r²SCAN gives BaPtGa₄ intermetallic in Cmcm a mean Bader charge (Ba) of 1.14 e, a mean Bader charge (Pt) of -1.41 e and a mean Bader charge (Ga) of 0.07 e.
r²SCAN predicts that Ba3In4Ge2 in C2/m has a mean Bader charge (Ba) of 1.25 e, a mean Bader charge (In) of -0.42 e and a mean Bader charge (Ge) of -1.03 e.
r2SCAN+rVV10 gives Zr2At5Cl in Amm2 a mean Bader charge (Zr) of 1.63 e, a mean Bader charge (At) of -0.51 e and a mean Bader charge (Cl) of -0.70 e.
r²SCAN gives Zr₅Co₂Ga intermetallic in I4/mcm a mean Bader charge (Zr) of 1.13 e, a mean Bader charge (Co) of -1.88 e and a mean Bader charge (Ga) of -1.89 e.
r²SCAN predicts that Ho2Co7B3 in P6/mmm has a mean Bader charge (Ho) of 1.54 e, a mean Bader charge (Co) of -0.23 e and a mean Bader charge (B) of -0.49 e.
r²SCAN gives Rb2Sr(CO3)2 in R-3m a mean Bader charge (Rb) of 0.87 e, a mean Bader charge (Sr) of 1.69 e, a mean Bader charge (C) of 2.35 e and a mean Bader charge (O) of -1.35 e.
r²SCAN predicts that InHf₅S₈ (indium hafnium sulfide) in C2/m has a mean Bader charge (In) of 0.66 e, a mean Bader charge (Hf) of 1.96 e and a mean Bader charge (S) of -1.31 e.
r²SCAN predicts that Cs₂Na₃InO₄ (cesium sodium indium oxide) in P2₁/c has a mean Bader charge (Cs) of 0.78 e, a mean Bader charge (Na) of 0.85 e, a mean Bader charge (In) of 1.65 e and a mean Bader charge (O) of -1.44 e.
r²SCAN gives CaTiWO₆ (calcium titanium tungsten oxide) in P3̄1c a mean Bader charge (Ca) of 1.68 e, a mean Bader charge (Ti) of 2.34 e, a mean Bader charge (W) of 3.15 e and a mean Bader charge (O) of -1.20 e.
r²SCAN predicts that Rh4Sn3P in Pm has a mean Bader charge (Rh) of -0.48 e, a mean Bader charge (Sn) of 0.67 e and a mean Bader charge (P) of -0.08 e.
r²SCAN gives Zr₆Sn₂C (zirconium tin carbide) in Fm3̄m a mean Bader charge (Zr) of 0.94 e, a mean Bader charge (Sn) of -1.72 e and a mean Bader charge (C) of -2.22 e.
r²SCAN predicts that Na₂PdRh₂Se₆ (sodium palladium rhodium selenide) in C2/m has a mean Bader charge (Na) of 0.86 e, a mean Bader charge (Pd) of 0.34 e, a mean Bader charge (Rh) of 0.38 e and a mean Bader charge (Se) of -0.47 e.
r2SCAN+U gives Rb2NaUCl6 in P21/c a mean Bader charge (Rb) of 0.88 e, a mean Bader charge (Na) of 0.89 e, a mean Bader charge (U) of 2.12 e and a mean Bader charge (Cl) of -0.80 e.
r²SCAN predicts that BiInSbO₆ in P4₂nm has a mean Bader charge (Bi) of 2.30 e, a mean Bader charge (In) of 2.02 e, a mean Bader charge (Sb) of 3.05 e and a mean Bader charge (O) of -1.23 e.
r²SCAN predicts that B2 ScCu has a mean Bader charge (Sc) of 1.49 e and a mean Bader charge (Cu) of -1.49 e.
r2SCAN+rVV10 predicts that SrAl₂Po₄ in Cccm has a mean Bader charge (Sr) of 1.49 e, a mean Bader charge (Al) of 1.77 e and a mean Bader charge (Po) of -1.26 e.
r2SCAN+rVV10 gives CrPSe₃ in P2₁/m a mean Bader charge (Cr) of 1.22 e, a mean Bader charge (P) of 0.36 e and a mean Bader charge (Se) of -0.53 e.
r²SCAN gives VPd9Al2 in P4/mmm a mean Bader charge (V) of 1.31 e, a mean Bader charge (Pd) of -0.53 e and a mean Bader charge (Al) of 1.71 e.
r2SCAN+rVV10 predicts that Pb9O4Br10 in P4/n has a mean Bader charge (Pb) of 1.27 e, a mean Bader charge (O) of -1.24 e and a mean Bader charge (Br) of -0.65 e.
r2SCAN+rVV10 gives C₁₁H₂₂INO₂ in P2₁ a mean Bader charge (C) of 0.19 e, a mean Bader charge (H) of 0.09 e, a mean Bader charge (O) of -1.17 e, a mean Bader charge (N) of -1.01 e and a mean Bader charge (I) of -0.71 e.
r2SCAN+U gives MnOF in P41212 a mean Bader charge (Mn) of 1.93 e, a mean Bader charge (O) of -1.15 e and a mean Bader charge (F) of -0.77 e.
r²SCAN gives La4CuAu3 in Pmm2 a mean Bader charge (La) of 1.42 e, a mean Bader charge (Cu) of -1.09 e and a mean Bader charge (Au) of -1.53 e.
r²SCAN predicts that Sc₃TiN₄ (scandium titanium nitride) in Cmmm has a mean Bader charge (Sc) of 1.83 e, a mean Bader charge (Ti) of 1.95 e and a mean Bader charge (N) of -1.86 e.
r²SCAN gives Hf₂Pd₈P (hafnium palladium phosphide) in Immm a mean Bader charge (Hf) of 1.86 e, a mean Bader charge (Pd) of -0.47 e and a mean Bader charge (P) of 0.06 e.